First-principles data

[DFT (r2SCAN)] rutile SnO2 in P42/mnm, Ba on Sn's site: barium Bader net charge at a total defect charge of +2 = 1.60 e, barium Bader net charge at a total defect charge of 0 = 1.71 e, barium Bader net charge at a total defect charge of -1 = 1.62 e, barium Bader net charge at a total defect charge of -2 = 1.55 e
[ωB97X-D3(BJ)] gaseous Rh(CO)2⁺, singlet, cation of: dicarbonylrhodium (remark: a ground state's spin is unsure): vibrational zero-point energy = 0.452 eV, minimum harmonic frequency ω_min = 112 cm^-1, highest ν_harm = 2292 cm^-1
[ωB97M-V//ωB97X-D3(BJ)] the gas-phase dissociation SiF(NCO)⁻ → SiF⁻ + NCO (remark: not checked against measurements): dissociation energy at 0 K = 4.91 eV
[r²SCAN ΔSCF on r²SCAN+rVV10 geometries] 0.25 ML O(hcp)/Ru(0001)-(2×2), C atom (bonded to 2 H, N and C; C-N 1.41 Å, C-C 1.52 Å) of intact adsorbed trimethyl(pyrrolidino)silane, coverage 0.99 per nm² (remark: not checked against measurements): core-level C 1s binding-energy shift (relative to C bonded to 2 H, N and C in gaseous SiMe3(NC4H8), after adding the adsorbate-free surface's work function) = -0.70 eV, initial-state part of the C 1s shift (relative to C bonded to 2 H, N and C in gaseous SiMe3(NC4H8), after adding the adsorbate-free surface's work function) = 1.93 eV, final-state (screening) part of the C 1s shift (relative to C bonded to 2 H, N and C in gaseous SiMe3(NC4H8), after adding the adsorbate-free surface's work function) = -2.63 eV
[DFT-LDA] t-phase (P42/nmc) ZrO2 with Al and Sc dopants on 3.12% and 3.12% of the cation sites and compensating vacancies on 1.56% of the O sublattice, stress-free, one quasi-random Zr30AlScO63 cell (remark: not checked against measurements): ε_∞ (mean) = 5.51
[rev-vdW-DF2 on r²SCAN+rVV10 geometries] amorphous Si4O5N2, one triplet O2 molecule, at one cell's bottleneck, in a ring of 7 Si, 3 N and 4 O atoms, centred 2.1 Å from the nearest atom of the undisturbed glass, closest contact O to O 2.40 Å (remark: not checked against measurements; a learned potential made the glass; the search can miss sites where the gas takes an electron or reacts): gas permeation barrier, taken as the maximum insertion energy along the easiest path through the glass with respect to the free gas = 1.75 eV, E_a for diffusion (highest transition state on the easiest route through the glass vs. the most stable site) = 1.85 eV
[r²SCAN-D4//ωB97X-D3(BJ)] the gas-phase dissociative electron attachment e⁻ + HfH2F → HfH2⁻ + F (remark: not checked against measurements; a structure keeps a stray imaginary mode): thermochemical threshold at 0 K = 6.56 eV
[DFT (r2SCAN)] interstitial C at the coincidence interface of C54 TiSi2(001) with Ta-terminated WC-type TaN(0001), one solute atom per 1.38 nm², matched at 7:19 surface cells, rotated by 4.2°, TaN strained by -1.2% and -1.8%, with a the shortest axis and c the longest (remark: not checked against measurements; an idealized interface, with no sites tried inside the TaN; the host has moments that may be an artifact): E_seg at the most stable site, relative to a bulk TiSi2 interstitial site (negative = bound) = -2.18 eV
[r²SCAN+rVV10] SiC(0001) (4H polytype, otherwise H-capped), loss peak (mostly the Si-H stretch of SiH bonded to three C) in the infrared difference spectrum (after less before, reacting groups only, field normal to the surface, 20 cm-1 line width) of the step Cl* + H* → HCl(g) (at two neighbouring top atoms (Si-Cl and Si-H)), 1.0 nm² cell (remark: not checked against measurements; the product may have lower forms): equivalent single-line IR intensity of the bleach (peak-height basis, per cell) = 13 km/mol
[r²SCAN+rVV10] a free-standing (-111) film of 6 cation layers cut from monoclinic (P21/c) HfO2, bare, doped with 2 Sc for Hf and 1 O vacancy per 44 Å² cell, dopants in the middle layers (remark: not checked against measurements): solution energy (taking up bixbyite Sc2O3 and giving off monoclinic HfO2) = 0.832 eV per Sc, absolute difference in vacuum-level step between the doped and undoped films = 0.13 eV
[ωB97X-D3(BJ)] oxidative addition reaction MoCl4 + Si2H6 → Mo(SiH3)2Cl4 in the gas phase: entropy change of the reaction at 298 K and 1 bar = -182.7 J/(mol K), ΔZPE of reaction = 13.2 kJ mol⁻¹
[harmonic transition-state theory on RPBE//rev-vdW-DF2] reaction Ir(Me-amd)(CO)2* → Ir(Me-amd)(CO)* + CO* on Ir(111), Me-amd: N,N'-dimethylacetamidinate: log10 of the rate constant of the forward reaction in s⁻¹ at 200 °C = 0.9, log10 of the rate constant of the forward reaction in s⁻¹ at 300 °C = 2.3, log10 of the rate constant of the forward reaction in s⁻¹ at 400 °C = 3.4, log10 k_b (s⁻¹ per site, unit coverages) at 300 °C = 5.5, log10 of the probability of reaction per surface impingement from the gas at 300 °C = -4.1
[ωB97X-D3(BJ)] gaseous SeCl2, name: selenium dichloride: vibrational zero-point energy = 0.065 eV
[r²SCAN+rVV10] one Co atom on free-standing graphene with a single C vacancy, where it lands, in a periodic sheet of 71 atoms: work function on the adatom side of the sheet = 4.07 eV
[RPBE on rev-vdW-DF2 geometries] one Ir atom on free-standing monolayer 1H-TaS2 with one Ta vacancy (remark: not checked against measurements; a trap on the path costs more to leave; leaving the opening costs more): activation energy for penetration of the sheet from the site where it lands = 0.03 eV
[rev-vdW-DF2//r²SCAN+rVV10] hydroxylated HfO2 (monoclinic) (-111), 2.3 terminal + 2.3 bridging OH/nm^2, reaction O-MoO2Cl* + H2O → O-MoO2(OH)* + HCl (co-reactant's ligand exchange; following O-H* + MoO2Cl2 → O-MoO2Cl* + HCl; the grafted Mo is bonded to two O of the surface), 1.31 nm² cell (remark: r2SCAN+rVV10 missed its lab check on barriers; a higher saddle may lie on the way; the barrier may be largely the molecule's release from another site): activation energy from the adsorbed state = 1.65 eV, apparent barrier referenced to separated reactants = 0.37 eV, reverse barrier height with respect to the products in their adsorbed state = 0.33 eV
[ωB97M(2) with measured sublimation enthalpies and rev-vdW-DF2's formation energy of the solid] reaction RuH2(PF3)4(g) + 18 Al(CH3CH(CH2)CH3)3(g) → RuAl6(s) + 12 Al(CH3CH(CH2)CH3)2F(g) + 8 CH3CH(CH3)CH3(g) + 22 CH3C(CH2)CH3(g) + 2 H2(g) + 4 PH3(g) (remark: the same calculation in ωB97M-V missed its lab check): ΔH_298K for the reaction = -0.87 eV
[r²SCAN + spin-orbit coupling + Boltzmann transport] cubic LiIrIn2 in Fm-3m (remark: the same calculation in r2SCAN missed its lab check): ρ_ph(295 K) = 10.5 μΩ·cm, ρ_ph(373 K) = 13.4 μΩ·cm, ρ_ph(673 K) = 24.5 μΩ·cm
[RPBE] interfacial P in the Mo(110)/Ti-TiN(111) coincidence interface (Ti-terminated TiN), one solute atom per 0.98 nm², matched at 14:13 surface cells, rotated by 0.8°, TiN strained by 0.2% and -2.7% (remark: not checked against measurements; an idealized interface, with no sites tried inside the TiN): lowest segregation energy, referenced to a substitutional site in bulk Mo (negative values favour segregation) = -0.82 eV
[LAK ΔSCF on r²SCAN geometries] amorphous multicomponent oxide with In, Ga and Zn cations in a mole ratio of 1:2:1, O atom (of a hydroxyl; neighbours In at 2.17 Å (which has 6 O), In at 2.21 Å (6 O), In at 2.63 Å (5 O); H at 0.972 Å; 0.97 Å from the defect) at an O vacancy holding two H (charge +2; as one H on metal and a hydroxyl; the missing O was bonded to 2 In, 1 Ga and 1 Zn; nearest metals Zn at 2.0 Å, Ga at 2.1 Å, In at 2.5 Å, In at 2.9 Å and Ga at 3.2 Å) (remark: a learned potential made the glass; without the cell's charged background, about 0.2 eV higher per unit of positive charge): O 1s core-level binding energy shift relative to the O average in the defect-free film = 1.58 eV
[RPBE//rev-vdW-DF2] bond scission in SiH3N(CH3)2* yielding SiH2N(CH3)2* + H* on Si-terminated TiSi(210) (axes chosen so that b < c < a): energy barrier for the surface reaction from the adsorbed initial state = 0.08 eV, transition-state energy referenced to the vapour-phase reactant = -0.33 eV
[rev-vdW-DF2] Si(CH3)2(N(CH3)2)/W(110): shortest N-W distance (adsorbate N, surface W) = 2.28 Å, shortest Si-W distance (adsorbate Si, surface W) = 2.57 Å, C–N bond length in the adsorbate = 1.48 Å, N–Si bond length in the adsorbate = 1.86 Å, maximum Si-C bond length within the adsorbate = 1.92 Å
[LDA on r²SCAN+rVV10 geometries] isolated slab with 6 metal-atom layers built from bulk P21/c HfO2 in the (-111) orientation, bare, doped with 1 Al for Hf and 1 F for O per 44 Å² cell, dopants in the second cation layer (remark: the same calculation in r2SCAN+rVV10 missed its lab check): solute segregation energy E_segr from the film's mid-thickness (negative for favourable segregation) = -0.202 eV per Al
[DFT (PBEsol)] GdScO3 with the perovskite structure, (001) film at -1% biaxial strain, space group P21/m (remark: not checked against measurements): deformation energy vs. the unstressed lattice = 12.3 meV per formula unit, mean biaxial stress (negative if compressive) = -3.1 GPa